* In2TeS2 in I4_1md, for T = 300 K: r2SCAN+rVV10 median phonon MFP for thermal transport 49 nm, median group velocity v_g of the heat carriers 1.4 km s⁻¹, median lifetime of the phonons responsible for heat conduction 32 ps
* ordered CdTe0.5S0.5 in R3m: r2SCAN+rVV10 and r2SCAN (remark: signs depend on the cell's orientation) piezoelectric matrix element e15 (stress-charge form) -0.09 C/m², piezoelectric matrix element e22 (stress-charge form) -0.13 C/m², piezoelectric matrix element e31 (stress-charge form) -0.03 C/m², piezoelectric matrix element e33 (stress-charge form) 0.30 C/m²
* Ba3CaIrO6 in R-3c: PBEsol+U (remark: without LO-TO splitting) highest optical phonon frequency at Γ 578 cm^-1
* CoPdTeO6 in P-31c: r2SCAN+U ω_max 691 cm^-1, mean phonon frequency 399 cm^-1, Debye temperature Θ_D based on the mean phonon frequency ⟨ω⟩ 766 K, width of the largest phonon bandgap 121 cm^-1, E_ZPE 74.2 meV atom⁻¹, specific heat c_v at 298 K 0.417 J g⁻¹ K⁻¹